First-principles data

Q: What does DD-r2SCAN give for Sr on Hf's site next to interstitial Li in monoclinic HfO2 (P21/c) (net spin 1 μB at charge 0 and 0 μB at charge -1, in a metastable form at charge -1) (remark: one charge is never the lowest (negative U); the host also self-traps holes; such values missed their lab check)?
A: The vertical absorption energy for exciting a valence band electron to the defect at charge 0 is 3.13 eV.

Task: estimate the DD-r2SCAN result for a pair made of a S-for-O substitution and a vacant Ga site in monoclinic gallia (4 O around the Ga site (mean 1.84 Å) and 3 Ga around the O site (mean 1.87 Å), M = 0 μ_B for charge +3, 1 μ_B for charge +2) (remark: it has rearranged away from the named sites; the same atoms are lower as another defect; one charge is never the lowest (negative U); such values missed their lab check).
Answer: vertical defect-to-conduction-band transition energy, initial charge +2 3.14 eV